First-principles data

## UAgSi (P6_3/mmc)
DFT (PBEsol) results
lowest zone-centre optic mode frequency (negative when imaginary): 47.62 cm⁻¹

## BaAg2ZnSi (Imm2)
PET-MAD-S 1.6 (machine-learned potential) results
lowest zone-centre optic mode frequency (negative when imaginary): 29.98 cm⁻¹

## AgPbI3 (Cmcm)
MACE-MPA-0 (machine-learned potential) results
lowest zone-centre optic mode frequency (negative when imaginary): -34.93 cm⁻¹

## Ca2PdH4 (I4/mmm)
PET-MAD-S 1.6 (machine-learned potential) results
lowest zone-centre optic mode frequency (negative when imaginary): 119.2 cm⁻¹

## CsMg3CdP3 (Pmm2)
MACE-MPA-0 (machine-learned potential) results
lowest zone-centre optic mode frequency (negative when imaginary): 32.78 cm⁻¹

## Co5SnAs2 (Immm)
DFT (PBEsol) results
lowest zone-centre optic mode frequency (negative when imaginary): 31.27 cm⁻¹

## TaSSe, two-dimensional crystal
DFT (PBEsol) results
lowest zone-centre optic mode frequency (negative when imaginary): 161.1 cm⁻¹

## HfRh (P4/mmm)
DFT (r2SCAN) results
lowest zone-centre optic mode frequency (negative when imaginary): 142.6 cm⁻¹

## Sr2YFeO6 (Fm-3m)
MACE-MPA-0+D3(BJ) (machine-learned potential) results
lowest zone-centre optic mode frequency (negative when imaginary): -141.7 cm⁻¹

## Ta3NbSn2Se12 (P1)
MACE-MPA-0 (machine-learned potential) results
remark: doubtful: it relaxed to a cell whose proportions differ from the given one's by over 8%
lowest zone-centre optic mode frequency (negative when imaginary): 29.85 cm⁻¹

## Ge2STe (R3m), +0.75% biaxial strain in the (0001) plane
MACE-MPA-0 (machine-learned potential) results
lowest zone-centre optic mode frequency (negative when imaginary): 62.89 cm⁻¹

## Tl2Al2Se3S (Pm)
DFT (PBEsol) results
lowest zone-centre optic mode frequency (negative when imaginary): 24.26 cm⁻¹
energy at which optical absorption first reaches 10 per micrometre: 2.678 eV
589 nm reflectivity: 25.52 %
real refractive index (589 nm): 3.042
imaginary part of the refractive index at 589 nm: 0.000
imaginary part of the refractive index at 193 nm: 1.831